formula & symmetry & theory & result & lab value \\
\hline
SnWO$_4$ (tin tungstate) & P2$_1$/c & r2SCAN & density 6.94 g/cm³; cohesive energy 5.76 eV/atom & - \\
SiC (silicon carbide) & R-3m & r2SCAN & density 3.18 g/cm³; energy above competing phases 81 meV/atom; cohesive energy 6.36 eV/atom & SiC (α (6H), P63mc): density 3.2 g/cm³; SiC (β, F-43m): cohesive energy 300 kcal/mol \\
ScIn$_2$W$_4$N$_6$ & R-3m & r2SCAN+rVV10 & density 11.64 g/cm³; cohesive energy 6.18 eV/atom; states at Fermi level 0.341 per eV per atom & - \\
HfOsIrIn & F-43m & r2SCAN & density 16.74 g/cm³; cohesive energy 6.52 eV/atom; states at Fermi level 0.057 per eV per atom & - \\
BaSrMgMoO$_6$ & F-43m & r2SCAN & density 5.72 g/cm³; energy above competing phases 10 meV/atom; cohesive energy 5.71 eV/atom & - \\
Sr2Nb2SiO7 & P21 & r2SCAN & density 5.12 g/cm³; cohesive energy 6.44 eV/atom & - \\
Sc2Pt2SnSb & P-4m2 & r2SCAN & density 9.27 g/cm³; energy above competing phases -8 meV/atom; cohesive energy 5.42 eV/atom; states at Fermi level 0.53 per eV per atom & - \\
TiRu$_3$O$_8$ & Immm & r2SCAN & density 6.28 g/cm³; energy above competing phases 43 meV/atom; cohesive energy 5.54 eV/atom; states at Fermi level 0.21 per eV per atom & - \\
Gd$_5$Ru$_2$O$_{12}$ & C2/m & r2SCAN & density 7.59 g/cm³; energy above competing phases -27 meV/atom; cohesive energy 6.44 eV/atom & - \\
ScHf11N12S6 & P31m & r2SCAN & density 9.22 g/cm³; energy above competing phases 52 meV/atom; cohesive energy 6.94 eV/atom; states at Fermi level 0.15 per eV per atom & - \\
hexagonal antiperovskite Ba$_3$SbN & P6$_3$/mmc & r2SCAN & density 5.46 g/cm³; energy above competing phases -123 meV/atom; cohesive energy 3.78 eV/atom & - \\
Pb2ScHf3N3 & Pmm2 & r2SCAN & density 11.37 g/cm³; cohesive energy 6.05 eV/atom; states at Fermi level 0.391 per eV per atom & - \\
Sm$_4$(HO$_2$)(SeO$_3$)$_4$(OH)$_3$·4H$_2$O & P1 & r2SCAN+rVV10 & density 4.67 g/cm³; energy above competing phases 47 meV/atom & - \\
Pd$_5$InTe$_2$ & I4/mmm & r2SCAN & density 9.38 g/cm³; energy above competing phases 135 meV/atom; cohesive energy 3.76 eV/atom; states at Fermi level 0.55 per eV per atom & - \\
Ag$_2$CdSiTeSe$_3$ & Cm & r2SCAN+rVV10 & density 5.64 g/cm³; energy above competing phases 62 meV/atom; cohesive energy 3.23 eV/atom & - \\
GdMg$_3$Mo$_6$O$_{15}$N & P3m1 & r2SCAN+U & density 5.83 g/cm³; energy above competing phases 167 meV/atom & - \\